First-principles data

At the DFT (LDA) level, an ultrathin sheet of W2TaS3Se3 in Cm (1L nanosheet) shows a density of states within about 0.2 eV of the Fermi level of 0.348 states/eV per atom.
At the DFT-r2SCAN level, a ZrZn2Ge2(100) slab in Cmcm (7.6 Å thick film) shows a density of states within about 0.2 eV of the Fermi level of 0.409 states/eV per atom.
According to r2SCAN+SOC, an ultrathin sheet of TiZr3Te8 in R-3m (2L) (remark: doubtful) has a density of states within about 0.2 eV of the Fermi level of 0.247 states/eV per atom.
At the MS-B86bl level, DyAgSb2 in P4/nmm shows a density of states within about 0.2 eV of the Fermi level of 0.929 states/eV per atom, a spin polarisation near the Fermi level of -67.11 % and a largest spin moment on one atom of 4.567 μB.
According to DFT-HSE06, MgCu2Zn4 in I4/mmm has a density of states within about 0.2 eV of the Fermi level of 0.264 states/eV per atom.
At the BEEF-vdW level, CoCr2B2 in P4/mbm shows a density of states within about 0.2 eV of the Fermi level of 0.992 states/eV per atom, a spin polarisation near the Fermi level of -37.94 % and a largest spin moment on one atom of 0.538 μB.
At the DFT-r2SCAN level, a film with its surfaces parallel to the (100) planes of AuWTa (approximately 8 Å thick, with Pt on the outermost Au sites) shows a density of states within about 0.2 eV of the Fermi level of 0.635 states/eV per atom.
According to rMS-RPBEl, Cr2Y2C3 in C2/m has a density of states within about 0.2 eV of the Fermi level of 0.638 states/eV per atom.
At the HISS level, a CrZr2N3(010) slab in Immm (9.0 Å thick film) shows a density of states within about 0.2 eV of the Fermi level of 0.197 states/eV per atom, a spin polarisation near the Fermi level of -27.34 % and a largest spin moment on one atom of 3.163 μB.
At the DFT-PBEsol level, a W2Ti(001) slab in I4/mmm (9.5 Å thick film) shows a density of states within about 0.2 eV of the Fermi level of 1.684 states/eV per atom.
At the HSE03 level, a Cu2ScCaGe2(11-20) slab in P-3m1 (4.2 Å thick film) shows a density of states within about 0.2 eV of the Fermi level of 0.465 states/eV per atom.
According to rVV10, an ultrathin sheet of Nb4GeSe8 in C2/m (1L nanosheet) has a density of states within about 0.2 eV of the Fermi level of 0.605 states/eV per atom.
At the TASK level, VNbTa3 in C2/m shows a density of states within about 0.2 eV of the Fermi level of 1.310 states/eV per atom.
At the rMS-RPBEl level, the (001) surface of Pt5NiCu6 in Immm (11.4 Å film) shows a density of states within about 0.2 eV of the Fermi level of 0.810 states/eV per atom, a spin polarisation near the Fermi level of -28.66 % and a largest spin moment on one atom of 0.719 μB.
At the WC level, a RhCuSrSb2(100) slab in P4/nmm (4.5 Å thick film) shows a density of states within about 0.2 eV of the Fermi level of 0.452 states/eV per atom.
According to DFT-r2SCAN, SnInPt4Ba2 in P-3m1 (remark: doubtful) has a density of states within about 0.2 eV of the Fermi level of 0.422 states/eV per atom.